formula	case	method	maximum restoring force on the O atom [eV/Å]	upward displacement of the O atom at maximum force [angstrom]	polar angle of the outgoing velocity as the O comes free [°]	parallel kinetic energy E_∥ of O on clearing the surface [eV]	slab kinetic energy as the O atom clears the surface [eV]	largest displacement of any substrate atom when the oxygen atom breaks free of the surface [angstrom]
bare monoclinic ZrO2(-111) slab	recoil ejection of O from the surface, kick 25° from the outward normal at a random open azimuth to the O atom, which has 2 O-Zr bonds to the surface and is outermost, 1.33 nm² cell at 0 K, one trajectory after a recoil of 13.18 eV	r2SCAN molecular dynamics	5.52	1.04	60	2.48	0.61	0.41